First-principles data

When Ni impurity in Ta$_{2}$N in P-31m (rich limits set by the pure elements or spontaneous vacancies, ignoring other compounds) is calculated with DFT-r2SCAN (remark: this method missed its lab check), the equilibrium activation energy Q for diffusion via Ta vacancies in the Ta-rich limit, measured from its lowest-energy site is 5.48 eV and the equilibrium activation energy for diffusion by the Ta vacancy mechanism, relative to its most stable site (N-rich limit) is 3.94 eV.